Simulation summary

1. amorphous 1:3:2 indium-gallium-zinc oxide, Ga atom (neighbours O at 1.89, 1.95, 2.01 and 2.14 Å; H at 1.58 Å; nearest metal Ga at 2.81 Å; 1.58 Å from the defect) at an O vacancy with one H 3.6 Å away (charge -1; as H on metal; the missing O was bonded to 1 Ga and 3 Zn; the metals nearest to the vacant site are Zn at 1.2 Å, Ga at 1.6 Å, Zn at 2.4 Å, Ga at 3.0 Å and Ga at 3.5 Å): HSE06 ΔSCF on r²SCAN geometries (remark: not checked against measurements; a learned potential made the glass; metals trap two of the electrons, and in HSE06 such forms are almost never as stable as charge +1; without the cell's charged background, about 0.2 eV higher per unit of positive charge) Ga 2p BE shift vs. mean Ga BE of the defect-free film -0.07 eV
2. 2H-MoSe2 in P63/mmc, interstitial C: DD-RSH-CAM (remark: a lower state may be missing; a charge may not be stable; this method missed its lab check) charge-state transition level (2-/1-) under the CBM 0.39 eV
3. a-InZnO (In:Zn = 5:1), Zn atom (bonded to 4 O; 3.38 Å from the defect) at interstitial H (charge -1; as H on metal; nearest metals In at 1.7 Å, In at 1.8 Å, In at 2.7 Å, Zn at 3.4 Å and Zn at 3.6 Å): r²SCAN (remark: not checked against measurements; a learned potential made the glass; usually not the lowest form at this charge; without the cell's charged background, about 0.2 eV higher per unit of positive charge; with the core hole its sign may differ) initial-state Zn 1s core-level binding energy shift relative to the Zn average in the defect-free film 0.15 eV, Zn 1s binding energy shift in the initial-state approximation, relative to the same atom without the defect 0.13 eV
4. gas-phase reaction Ta(OH)3I2 + H2O → Ta(OH)4I + HI: CCSD(T)//ωB97X-D3(BJ) (remark: the same calculation in ωB97M-V missed its lab check on activation energies; its basis overbinds saddles with such heavy atoms, so the barrier is probably too low) H(TS) − ΣH(isolated starting reactants) at 298 K for step 1 of 2 on the singlet path -18.9 kJ mol⁻¹
5. the reaction Sc(Me-amd)3(g) + 3 SiH2I2(g) → ScSi(s) + 2 SiHI3(g) + 4 C2H2(g) + 4 HCN(g) + 19/2 H2(g) + N2(g), Me-amd: N,N'-dimethylacetamidinate: rev-vdW-DF2 (remark: this method missed its lab check, putting depositions too far uphill) ΔE_el for the reaction 20.63 eV, reaction free energy at 200 °C with each gas at 1 bar 7.47 eV, reaction free energy at 300 °C with each gas at 1 bar 5.22 eV, reaction free energy at 400 °C with each gas at 1 bar 2.95 eV
6. bixbyite indium sesquioxide in Ia-3, no. 206, vanadium at the indium position, charge +1, spin 1/2, on the In site with 6 O at a mean 2.19 Å, about C2 symmetry, nucleus: In with 6 O at 2.15 to 2.35 Å, 3.37 Å from the atom with the most spin, mean of 2 alike: HSE (remark: the isotropic part lacks core polarization) principal ¹¹⁵In hyperfine coupling constant of smallest magnitude 39.2 MHz, principal ¹¹⁵In hyperfine coupling constant of intermediate magnitude 39.4 MHz, principal ¹¹⁵In hyperfine coupling constant of largest magnitude 41.7 MHz
7. Ru replacing Si at the CoSi2(111)/graphene-bilayer coincidence interface (Si-terminated CoSi2), one solute atom in 1.10 nm², cells matched 3:7 at the surfaces, in-plane twist 10.9°, graphene strains 0.1% and 0.1%: rev-vdW-DF2 (remark: not checked against measurements; an idealized interface, with no sites tried inside the graphene; the solute relaxes over 1 Å off that site) solute segregation energy to the energetically preferred site from a substitutional site in bulk CoSi2 (negative if bound) -0.44 eV
8. zinc-blende GaP in F-43m, Mg on Ga's site next to interstitial H, charge 0, Cs symmetry, local vibrational mode: the 3rd highest of 6: r²SCAN (remark: the cell may be too small) mode frequency (harmonic) 480 cm^-1, harmonic wavenumber for a supercell of 64 lattice sites with single-k-point sampling 508 cm^-1, harmonic vibrational frequency of the deuterated defect (H → D) 475 cm^-1, harmonic frequency with ²⁶Mg replacing ²⁴Mg at the defect's Mg site 471 cm^-1
9. reaction Ru(C2H5)Cp(CO)2* → Ru(C2H5)Cp(CO)* + CO* on Ru(0001) precovered with 5.0 O per nm², simulation cell of 1.59 nm² in the surface plane: harmonic transition-state theory on rev-vdW-DF2 (remark: this method missed its lab check on clean surfaces' barriers; may be too fast, as any rise to the separated fragments isn't counted) 200 °C forward rate constant, log10(k/s⁻¹) 12.1, 300 °C forward rate constant, log10(k/s⁻¹) 12.3, 400 °C forward rate constant, log10(k/s⁻¹) 12.4, log10 of the unblocked reaction probability per gas-surface encounter at 300 °C (no blocking by the layer) 0.0
10. PtSe2/In2Te3 heterobilayer with polar α-In2Se3-type In2Te3, (2×2)/(√3×√3)R30° supercell, polar layer strained to match, polarization pointing away from PtSe2 on its octahedral side: HSE06 on r²SCAN+rVV10 geometries (remark: not checked against measurements) ΔE_C (PtSe2 − polar layer) 0.550 eV, lowest conduction-band energy of PtSe2 referred to the vacuum on the polar-layer side of the heterostructure -3.079 eV
11. cubic tantalum(IV) carbide (TaC) in Fm-3m, no. 225, iron diffusion by exchange with a vacancy, occupying the C lattice site, associated with a missing C atom: r²SCAN (remark: not checked against measurements; activation energies built on it missed their lab check) migration barrier in all three dimensions 2.37 eV, E_saddle,max (solute hops) − E_min (solute–vacancy pair) 1.44 eV
12. α-cristobalite SiO2(101) slab bearing 4.9 single silanols (≡Si-OH) per square nanometer of surface, band of the bend of OH bonded to Si and Sn (one mode per cell) at the reacting site before the step Sn-O-H* + HfCl4 → Sn-O-HfCl3* + HCl (earlier: SnCl4 binds at O-H and loses Cl as HCl, then H2O replaces the grafted group's Cl with OH, releasing HCl (three times)), lateral cell size 1.6 nm²: r²SCAN+rVV10 (remark: such values missed their lab check in r2SCAN+rVV10) harmonic normal-mode frequency 1021 cm^-1